Calculated properties

With MACE-MPA-0 (machine-learned potential), we obtain for C2Ge3PbSi4 in Imm2, No. 44 a lowest optical phonon at the zone centre (negative if imaginary) of 47.83 cm⁻¹. Calculations on ordered Ba0.75Ca0.25 in P-6m2, No. 187 with SevenNet-0 (machine-learned potential) yield a lowest optical phonon at the zone centre (negative if imaginary) of 23.25 cm⁻¹. Calculations on Ir2PtSc4 in R-3m, No. 166 with DFT (PBEsol) yield a lowest optical phonon at the zone centre (negative if imaginary) of 84.79 cm⁻¹, a resistivity from phonons at 300 K (in the basal plane) of 14.32 μΩ cm, a resistivity from phonons at 300 K (along c) of 14.78 μΩ cm, an electron-phonon coupling constant λ of 0.217 and an electrons' mean free path at 300 K of 10.62 nm. Calculations on Hf2TiTe6 in P-3m1 (+2% biaxial strain in the (0001) plane, other dimensions held) with rVV10 yield a lowest optical phonon at the zone centre (negative if imaginary) of 16.97 cm⁻¹. With r2SCAN meta-GGA, we obtain for In2O3 in C2/m, No. 12 a lowest optical phonon at the zone centre (negative if imaginary) of 46.03 cm⁻¹, a mean electronic relative permittivity of 4.491 and a long-wavelength refractive index (mean over directions) of 2.119. Measurements on In2O3 (Ia-3) find an electronic permittivity of 4.5. Measurements on In2O3 (cubic, Tl2O3 type, Ia-3) find a refractive index of 2.08 (at 589.3 nm). With DFT (PBEsol), we obtain for NOs2 in P63/mmc, No. 194 a lowest optical phonon at the zone centre (negative if imaginary) of 28.12 cm⁻¹. Calculations on MnHfF6 in R-3 (on the lattice of MnTiF6) with PET-OMat-S (machine-learned potential) yield a lowest optical phonon at the zone centre (negative if imaginary) of 71.47 cm⁻¹. With r2SCAN meta-GGA, we obtain for FrCdCl3 in Pm-3m (+2.25% shear strain between [110] and [001]) a lowest optical phonon at the zone centre (negative if imaginary) of 48.42 cm⁻¹, a mean electronic relative permittivity of 3.281 and a long-wavelength refractive index (mean over directions) of 1.811. Calculations on LaGeN2F in Cmcm (-2.4% uniaxial strain along [100], other dimensions held) with PET-OMat-S (machine-learned potential) yield a lowest optical phonon at the zone centre (negative if imaginary) of 61.37 cm⁻¹. Calculations on AlMg in P4/mmm, No. 123 with BEEF-vdW yield a lowest optical phonon at the zone centre (negative if imaginary) of 213.3 cm⁻¹. Calculations on Rb3AuCl2 in Immm with PET-OMAD-S (machine-learned potential) yield a lowest optical phonon at the zone centre (negative if imaginary) of 38.21 cm⁻¹. Calculations on AlBaGa2Hg in I-4m2, No. 119 (on the lattice of BaZnGa2Al) with HSE06 hybrid DFT yield a lowest optical phonon at the zone centre (negative if imaginary) of 61.15 cm⁻¹. With HSE06 hybrid DFT, we obtain for Cl4Rb2Zn in I4/mmm, No. 139 a lowest optical phonon at the zone centre (negative if imaginary) of 42.19 cm⁻¹. With DFT (PBEsol), we obtain for Rb2K2SeS in Pmn21 (+1% biaxial strain in the (010) plane) a lowest optical phonon at the zone centre (negative if imaginary) of 43.16 cm⁻¹, a mean electronic relative permittivity of 3.707 and a long-wavelength refractive index (mean over directions) of 1.925. With DFT (PBEsol), we obtain for Cd2CuInSe4 in Cm, No. 8 (+1% biaxial strain in the (010) plane) a lowest optical phonon at the zone centre (negative if imaginary) of 36.45 cm⁻¹. Calculations on PdSn in Pnma with PET-MAD-S 1.6 (machine-learned potential) yield a lowest optical phonon at the zone centre (negative if imaginary) of 70.68 cm⁻¹.